[PBEsol] ordered In0.5Al0.5P0.25Sb0.75(010) surface in #8, d_slab = 8.7 Å: EA = 4.06 eV
[LDA] NaLiTe(010) surface in #62, d_slab = 11.4 Å: EA = 2.78 eV
[TPSS] BiSeBr in P3m1, sheet, 2 layers (remark: doubtful): EA = 4.53 eV
[HSE06] CuVO3(010) surface in #8, d_slab = 11.0 Å: EA = 4.58 eV
[r2SCAN+rVV10] SrV3O8(100) surface in #12, d_slab = 4.3 Å: EA = 5.60 eV
[HISS] ordered Sn0.5Ge0.5Se0.5Te0.5(010) surface in #9, d_slab = 4.2 Å: EA = 3.80 eV
[TM] ordered Mg0.2Cd0.2Zn0.6Te(100) surface in #44, d_slab = 8.8 Å: EA = 3.42 eV
[PBEsol] InTaO4 in C2/m, (001) surface, 19.9 Å film: EA = 5.84 eV
[PBEsol] ordered Hf0.4Zr0.6S1.4Se0.6, substitutional Sn on the Hf site (Sn(Hf)) (next to 2 S and 4 Se) in a sheet, 1 of 4 replaced (remark: doubtful: it relaxed to a cell whose proportions differ from the given one's by over 8%): EA = 5.55 eV
[HSE06] KIBr2 in R-3m, (11-20) surface, 7.9 Å film: EA = 3.51 eV
[r2SCAN] LaNiBi(110) surface in #216, d_slab = 9.4 Å: EA = 2.87 eV
[BEEF-vdW] PbCuF4(010) surface in #12, d_slab = 11.5 Å (remark: doubtful: the cells may differ in a second way, such as a distortion that only some of them made, so their differences needn't come from the stated change): EA = 6.83 eV